formula; case; functional; remark; result
neutral Si–N hydrolysis of SiF3-NHSiH3 (Si3N4 cluster model) in water; model with 4 extra explicit waters, reacting associatively in pure water; LC-ωPBE-D3(BJ)/SMD//B3LYP-D4; "this method missed its lab check; no saddle was found, so a constrained structure stands in for it"; "ΔG of TS1 for Si-O bond formation at 25 °C with respect to the separate reactants 26.7 kJ/mol; G(TS4) − G(separated reactants) for Si-N cleavage at 25 °C 0.4 kJ/mol"
HF2⁻-induced splitting of Ge(OH)F2-SiH3 (SiGe model cluster) at its Ge–Si bond under aqueous conditions; 3 additional explicit water molecules, 1 M etchant, associative mechanism; ωB97M-V/SMD//B3LYP-D4; "this method missed its lab check; no saddle was found, so a constrained structure stands in for it"; ΔG of TS1 for Ge-F bond formation at 25 °C with respect to the separate reactants 27.0 kJ/mol
reaction Si(OH)3-SiH2SiH3 + H2O (Si-Si cleavage, aqueous, Si cluster model); model with 3 extra explicit waters, reacting associatively in pure water; ωB97M-V/C-PCM//B3LYP-D4; "this method missed its lab check; in ωB97M-V/SMD it lies below a neighboring minimum, so is no barrier from that side"; ΔG of TS1 for Si-O bond formation at 25 °C with respect to the separate reactants 54.8 kJ/mol
solution-phase oxidation by HO2⁻ of the Si–Si linkage in SiH2(SiH3)–SiH3 (a cluster mimicking silicon, with water as solvent); no additional explicit water molecules, 1 M etchant, stepwise oxidation; ωB97M-V/C-PCM//B3LYP-D4; "this method missed its lab check; no saddle was found, so a constrained structure stands in for it; with so few waters the separated reactants lie too high, so the etchant seems too reactive"; ΔG of TS1 for Si-O bond formation at 25 °C with respect to the separate reactants 24.2 kJ/mol
the aqueous oxidation of the Si-Si bond of SiH3-SiH3 (a cluster model of silicon) by HO2⁻; 1 further explicit water, etchant at 1 mol/L, multistep oxidation; DLPNO-CCSD(T)/CBS//B3LYP-D4 plus ωB97M-V/SMD solvation; "this method missed its lab check; in ωB97M-V/SMD it lies below a neighboring minimum, so is no barrier from that side; with so few waters the separated reactants lie too high, so the etchant seems too reactive"; ΔG of TS1 for Si-O bond formation at 25 °C with respect to the separate reactants 29.8 kJ/mol
HF-mediated Si–N bond cleavage in the SiF3-N(SiH3)2 cluster model of SiN_x in water; 6 additional explicit water molecules, 1 M etchant, associative mechanism; PBE0-D3(BJ)/SMD//B3LYP-D4; "this method missed its lab check; no saddle was found, so a constrained structure stands in for it"; free energy of TS1 (Si–F formation with H transfer) relative to the isolated reactants at 25 °C 33.4 kJ/mol
the aqueous cleavage of the Si-Br bond of Si(SiH3)3-Br (a cluster model of silicon after a halogen's etch) by F⁻; 6 further explicit waters, etchant at 1 mol/L, associative path; ωB97M-V/SMD//B3LYP-D4; "this method missed its lab check; no saddle was found, so a constrained structure stands in for it"; "ΔG of TS1 for Si-F bond formation at 25 °C with respect to the separate reactants 20.9 kJ/mol; relative free energy of TS2 at 25 °C (Si-Br cleavage, separated reactants taken as zero) -37.0 kJ/mol"
aqueous cleavage of the Sn-O bond of Sn(CH3)(OH)2-OSn(OH)2CH3 (a cluster model of a tin-oxo resist) by HF with H3O⁺; 3 additional explicit water molecules, 1 M preassociated etchant, incoming ligand binds to the metal first; ωB97M-V/C-PCM//B3LYP-D4; "this method missed its lab check; the vibrations don't confirm a saddle; includes the metal's uptake of water; the metal may hold too few waters; forms with a further bridge, which can be much lower, were left out"; free energy of TS1 (Sn–F formation with H transfer) relative to the isolated reactants at 25 °C -64.2 kJ/mol
aqueous cleavage of the Si-N bond of SiCl(OH)2-NHSiH3 (a cluster model of nitride with leftover Cl) by HF with H3PO4; explicit solvation by 3 extra waters, 1 molar etchant in preassociated form, associative channel; ωB97M-V/C-PCM//B3LYP-D4; "this method missed its lab check; in ωB97M-V/SMD it lies below a neighboring minimum, so is no barrier from that side"; "free energy of TS1 (Si–O formation with H transfer) relative to the isolated reactants at 25 °C 44.0 kJ/mol; Gibbs free energy of the second transition state (H transfer) relative to the separated reactants at 25 °C 48.2 kJ/mol"
the aqueous cleavage of the Si-As bond of SiF3-AsH2 (a cluster model of arsenic-doped silicon) by HF2⁻; 3 further explicit waters, etchant at 1 mol/L, associative path; PBE0-D3(BJ)/SMD//B3LYP-D4; "this method missed its lab check; no saddle was found, so a constrained structure stands in for it"; ΔG of TS1 for Si-F bond formation at 25 °C with respect to the separate reactants 34.4 kJ/mol
Zr–O bond cleavage in Zr(OH)3-OZr(OH)3 (a cluster model of ZrO2) by F⁻ in aqueous solution; 1 M etchant, 3 more waters treated explicitly, bond from the metal to the incoming group forms first; PBE0-D3(BJ)/SMD//B3LYP-D4; "this method missed its lab check; includes the metal's uptake of water; the metal may hold too few waters; forms with a further bridge, which can be much lower, were left out"; "ΔG of TS1 for Zr-F bond formation at 25 °C with respect to the separate reactants -1.4 kJ/mol; intermediate free energy referenced to the free reactants (bond not yet broken, entering group other than water bonded to the metal, 25 °C) -72.8 kJ/mol; relative free energy of TS2 at 25 °C (Zr-O cleavage, separated reactants taken as zero) -27.7 kJ/mol"
cleavage of the Si-Si linkage in the Si cluster model SiH3-SiH3 by H2O in aqueous solution; model with 4 extra explicit waters, reacting associatively in pure water; ωB97M-V/SMD//B3LYP-D4; "this method missed its lab check; in ωB97M-V/SMD it lies below a neighboring minimum, so is no barrier from that side"; ΔG‡(TS1) relative to separated reactants (Si–O formation + 2 H transfers, 25 °C) 115.4 kJ/mol
the aqueous cleavage of the Si-C bond of SiF3-CH2SiH3 (a cluster model of SiC or SiCO) by NH2O⁻; 3 further explicit waters, etchant at 1 mol/L, associative path; DLPNO-CCSD(T)/CBS//B3LYP-D4 plus ωB97M-V/SMD solvation; "this method missed its lab check; no saddle was found, so a constrained structure stands in for it"; ΔG‡(TS1) relative to separated reactants (Si–O formation + 2 H transfers, 25 °C) 43.8 kJ/mol
the aqueous cleavage of the Si-O bond of Si(CH2OH)(OH)2-OSiH3 (a cluster model of a low-k film or a silane's monolayer) by water (helped by H3PO4); 3 further explicit waters, etchant at 1 mol/L, associative path; ωB97M-V/SMD//B3LYP-D4; "this method missed its lab check; in ωB97M-V/SMD it lies below a neighboring minimum, so is no barrier from that side; a structure keeps a stray imaginary mode"; free energy of TS1 (Si–O formation with H transfer) relative to the isolated reactants at 25 °C 69.0 kJ/mol
the aqueous cleavage of the Sn-O bond of Sn(CH3)(OH)2-OSn(OH)2CH3 (a cluster model of a tin-oxo resist) by HF2⁻; 3 further explicit waters, etchant at 1 mol/L, a path on which the metal first binds the new group; r²SCAN-D4/SMD//B3LYP-D4; "this method missed its lab check; in ωB97M-V/SMD it lies below a neighboring minimum, so is no barrier from that side; includes the metal's uptake of water; the metal may hold too few waters; forms with a further bridge, which can be much lower, were left out"; free energy of TS1 (Sn–F formation with H transfer) relative to the isolated reactants at 25 °C -16.8 kJ/mol
aqueous cleavage of the Si-O bond of Si(OH)3-OAl(OH)3⁻ (a cluster model of a silicate of Al) by HF with H3O⁺; explicit solvation by 3 extra waters, 1 molar etchant in preassociated form, associative channel; LC-ωPBE-D3(BJ)/SMD//B3LYP-D4; "this method missed its lab check; includes the metal's uptake of water; the metal may hold too few waters; forms with a further bridge, which can be much lower, were left out"; "ΔG of TS1 for Si-F bond formation at 25 °C with respect to the separate reactants 0.8 kJ/mol; Gibbs energy change from the separated reactants to the first intermediate (adduct) at 25 °C -6.9 kJ/mol; Gibbs energy ΔG at 25 °C of transition state 2 (2 hydrogen transfers) referenced to infinitely separated reactants -3.6 kJ/mol"
O-O-bond-conserving cleavage of the Si-N bond of Si(NHSiH3)(NH2)2-NHSiH3 by anionic HO2⁻ in water (cluster model of silicon nitride); 3 additional explicit water molecules, 1 M etchant, associative mechanism; ωB97M-V/C-PCM//B3LYP-D4; "this method missed its lab check; in ωB97M-V/SMD it lies below a neighboring minimum, so is no barrier from that side"; ΔG of TS1 for Si-O bond formation at 25 °C with respect to the separate reactants 40.6 kJ/mol
aqueous reaction SiF3-CH3 + H2O (Si–C cleavage, low-k organosilicate cluster model); microsolvated with 1 extra H2O, in neat H2O, associative (via adduct); LC-ωPBE-D3(BJ)/SMD//B3LYP-D4; "this method missed its lab check; a structure keeps a stray imaginary mode"; ΔG of TS1 for Si-O bond formation at 25 °C with respect to the separate reactants 37.2 kJ/mol
aqueous cleavage of the Hf-O bond of Hf(OH)3-OHf(OH)3 (a cluster model of HfO2) by oxalic acid; 1 M etchant, 3 more waters treated explicitly, bond from the metal to the incoming group forms first; ωB97M-V/SMD//B3LYP-D4; "this method missed its lab check; in ωB97M-V/SMD it lies below a neighboring minimum, so is no barrier from that side; includes the metal's uptake of water; the metal may hold too few waters; forms with a further bridge, which can be much lower, were left out"; ΔG of TS1 for Hf-O bond formation at 25 °C with respect to the separate reactants -109.9 kJ/mol
cleavage of the Si-Si linkage in the Si cluster model Si(OH)3-Si(OH)3 by H2O in aqueous solution; model with 3 extra explicit waters, reacting associatively in pure water; ωB97M-V/C-PCM//B3LYP-D4; "this method missed its lab check; in ωB97M-V/SMD it lies below a neighboring minimum, so is no barrier from that side"; ΔG‡(TS1) relative to separated reactants (Si–O formation + 2 H transfers, 25 °C) 89.1 kJ/mol
OH⁻ etching of the Si–As bond of SiF3–AsH2 in water, a cluster representation of arsenic-doped silicon; 3 additional explicit water molecules, 1 M etchant, associative mechanism; DLPNO-CCSD(T)/CBS//B3LYP-D4 plus ωB97M-V/SMD solvation; "this method missed its lab check; no saddle was found, so a constrained structure stands in for it"; free energy of TS1 (Si–O formation with H transfer) relative to the isolated reactants at 25 °C 42.1 kJ/mol
the aqueous oxidation of the Si-H bond of Si(GeH3)(SiH3)2-H (a cluster model of SiGe) by H2O2; 3 further explicit waters, etchant at 1 mol/L, multistep oxidation; ωB97M-V/C-PCM//B3LYP-D4; "this method missed its lab check; in ωB97M-V/SMD it lies below a neighboring minimum, so is no barrier from that side"; ΔG‡(TS1) relative to separated reactants (Si–O formation + 2 H transfers, 25 °C) 108.6 kJ/mol
solution-phase oxidation by ClO⁻ of the Si–Si linkage in SiH(SiH3)F–SiH3 (a cluster mimicking silicon, with water as solvent); stepwise oxidation mechanism, 3 additional explicit waters, etchant concentration 1 mol/L; LC-ωPBE-D3(BJ)/SMD//B3LYP-D4; "this method missed its lab check; no saddle was found, so a constrained structure stands in for it"; ΔG of TS1 for Si-O bond formation at 25 °C with respect to the separate reactants 40.1 kJ/mol
aqueous reaction Si(CH3)(OH)2-OSiH3 + H2O (Si–O cleavage, low-k organosilicate cluster model); model with 6 extra explicit waters, reacting associatively in pure water; ωB97M-V/C-PCM//B3LYP-D4; "this method missed its lab check; in ωB97M-V/SMD it lies below a neighboring minimum, so is no barrier from that side"; ΔG‡(TS1) relative to separated reactants (Si–O formation + 2 H transfers, 25 °C) 100.6 kJ/mol
acidic In–P hydrolysis (cluster: In(OH)2(H2O)-PH2, model for: InP, etchant: aq. H3O⁺); 3 more waters included explicitly, 1 mol dm⁻³ etchant, proceeds by hydrolysis; r²SCAN-D4/SMD//B3LYP-D4; "this method missed its lab check; includes the metal's uptake of water; the metal may hold too few waters"; "TS1 free energy relative to the separate reactants at 25 °C (3 H transfers) 32.6 kJ/mol; free energy ΔG of the uncleaved intermediate (no group other than water added to the metal) measured from the separate reactants at 25 °C -17.0 kJ/mol; product-complex free energy at 25 °C, referenced to the free reactants -14.7 kJ/mol"
Si(SiH3)2F-SiH3 + CH3CO3H + HF in water, oxidation at the Si-Si bond (cluster model of silicon); extra explicit H2O: 3, etchant: 1 M and preassociated, oxidation: multistep; PBE0-D3(BJ)/SMD//B3LYP-D4; "this method missed its lab check; in ωB97M-V/SMD it lies below a neighboring minimum, so is no barrier from that side"; free energy of TS1 (Si–O formation with H transfer) relative to the isolated reactants at 25 °C 40.9 kJ/mol
aqueous cleavage of the Si-H bond of SiF3-H by OH⁻ with N(CH3)4⁺; explicit solvation by 3 extra waters, 1 molar etchant in preassociated form, associative channel; PBE0-D3(BJ)/SMD//B3LYP-D4; "this method missed its lab check; no saddle was found, so a constrained structure stands in for it"; ΔG of TS1 for Si-O bond formation at 25 °C with respect to the separate reactants 28.0 kJ/mol
Si-Si cleavage reaction between F⁻(aq) and the SiF3-Si(OH)3 cluster model of silicon; 3 additional explicit water molecules, 1 M etchant, associative mechanism; LC-ωPBE-D3(BJ)/SMD//B3LYP-D4; this method missed its lab check; "ΔG of TS1 for Si-F bond formation at 25 °C with respect to the separate reactants 9.2 kJ/mol; Gibbs energy change from the separated reactants to the first intermediate (adduct) at 25 °C -28.8 kJ/mol; G(TS2) − G(separated reactants) for the Si–O bond-forming and H-transfer step at 25 °C 38.2 kJ/mol; G(INT2, adduct) − G(separated reactants) at 25 °C 35.9 kJ/mol; relative free energy of TS3 with respect to the isolated reactants (Si-Si bond scission, at 25 °C) 87.0 kJ/mol; Gibbs energy at 25 °C of the third reaction intermediate (bond broken, new group bonded to the center) minus that of the separated reactants 61.9 kJ/mol"
breaking of the germanium-germanium bond in Ge(GeH3)(OH)F-GeH3 (a molecular model of germanium) by the HF2⁻ ion in water; 3 additional explicit water molecules, 1 M etchant, associative mechanism; ωB97M-V/C-PCM//B3LYP-D4; "this method missed its lab check; the vibrations don't confirm a saddle"; ΔG‡(TS1) relative to separated reactants (Ge–F formation + 2 H transfers, 25 °C) 30.0 kJ/mol
oxidation by H2SO5 in water of the Si-C bond of SiF3-CH2SiH3, a molecular model of SiC or SiCO; extra explicit H2O: 3, etchant: 1 M and preassociated, oxidation: multistep; ωB97M-V/SMD//B3LYP-D4; "this method missed its lab check; in ωB97M-V/SMD it lies below a neighboring minimum, so is no barrier from that side"; free energy of TS1 (Si–O formation with H transfer) relative to the isolated reactants at 25 °C 61.0 kJ/mol
Si(SiH3)F2-H + CH3COOOH + HF reaction in water oxidizing the Si-H bond (silicon cluster model); extra explicit H2O: 3, etchant: 1 M and preassociated, oxidation: multistep; r²SCAN-D4/SMD//B3LYP-D4; "this method missed its lab check; in ωB97M-V/SMD it lies below a neighboring minimum, so is no barrier from that side"; ΔG‡(TS1) relative to separated reactants (Si–O formation + 3 H transfers, 25 °C) 24.0 kJ/mol
Ge-Ge bond oxidation of GeH(GeH3)(OH)-GeH3 (germanium cluster model) by peracetic acid with HF in aqueous solution; extra explicit H2O: 3, etchant: 1 M and preassociated, oxidation: multistep; r²SCAN-D4/SMD//B3LYP-D4; "this method missed its lab check; the vibrations don't confirm a saddle"; free energy of TS1 (Ge–O formation with H transfer) relative to the isolated reactants at 25 °C 44.6 kJ/mol